Calculated properties

We ran r²SCAN on the (111) surface of tetragonal Cu2FeGeSe4 in I-42m, No. 121 (remark: may be polar) and found that its surface energy σ is 0.48 J m-2.
We ran r²SCAN on tetragonal ordered RhIn0.2Al0.8 in P4/mmm, No. 123 and found that its current spin polarisation (positive for majority spin) is 0.00 %, its minimum plasma frequency over all directions is 4.51 eV, its maximum plasma frequency over all directions is 4.66 eV, its resistivity–mean free path product is 18.3 10⁻¹⁶ Ω m², its ρ_0λ along the optimal transport axis is 16.7 10⁻¹⁶ Ω m² and its ρλ along the worst axis is 19.2 10⁻¹⁶ Ω m².
When the (110) surface of cubic Fe13Pt3 in Pm-3m, No. 221 (slab: large) is calculated with r²SCAN, the r2SCAN-calculated adsorption energy E_ads for CO is -1.848 eV.
When triclinic MoSb2O6 in P-1, No. 2 is calculated with HSE06, the calculated minimum direct band gap is 2.40 eV.
We ran r²SCAN on rhombohedral Bi15Sc16RhO48 in R3, No. 146 and found that its magnetic moment per atom is 0.00 μB/atom.
We ran r²SCAN on orthorhombic MgTeO4 in Cmcm, No. 63 and found that its electronic dielectric permittivity ε_el (r2SCAN meta-GGA) is 3.22.
We ran r²SCAN on interstitial Ni (Ni_i) in monoclinic NiRuS4 in P21/c, No. 14 and found that its relaxation volume of one Ni interstitial is 13.3 Å³ and its net cell magnetic moment change ΔM for one added Ni atom is 0.00 μB.
When orthorhombic Ba2In2O5 in Pbam, No. 55 is calculated with HSE06, the magnetic moment per atom is 0.00 μB/atom.
When rhombohedral Zr8TaV15O56 in R3, No. 146 is calculated with r²SCAN, the magnetic moment per atom is 0.00 μB/atom.
When tetragonal Zr3Pt4Sb4 in I-42m, No. 121 is calculated with r²SCAN, the calculated minimum direct band gap is 1.61 eV.
We ran the study of a molecule's splitting in DFT (r2SCAN, on a path from the gas that only a learned potential relaxed) on the (102) surface of orthorhombic SrSc2Pt3 in Pnma, No. 62 (remark: on (102)) and found that its dissociative adsorption barrier of gas-phase H2S (r2SCAN) is 0.00 eV.
We ran r2SCAN+rVV10 on CsSmS2 in R-3m (remark: 4f levels left out) and found that its calculated bandgap is 2.39 eV.
When tetragonal CuBe2GaTe4 in I-42m, No. 121 is calculated with HSE06+D3, the calculated bandgap is 1.53 eV.
When trigonal BaIr2O6 in P-31m, No. 162 is calculated with r²SCAN, the crystallographic density D_x is 7.55 g/cc, the energy relative to competing phases is 21 meV atom⁻¹, the crystal binding energy relative to isolated atoms is 5.11 eV/atom and the total density of states (TDOS) at E_F is 0.10 per eV per atom.
We ran r²SCAN on Ca2ZnO3 in C2/c and found that its crystallographic density D_x is 4.02 g/cc, its energy relative to competing phases is 98 meV atom⁻¹ and its crystal binding energy relative to isolated atoms is 4.95 eV/atom.
When Ag-site Pt (Pt_Ag) in monoclinic Ag2HgGeTe3S in Cm, No. 8 is calculated with the study of a defect (r2SCAN+rVV10, against HSE06's band edges), the defect formation energy (DFE) with E_F at the center of the band gap, under defect-favoring growth conditions is 1.94 eV.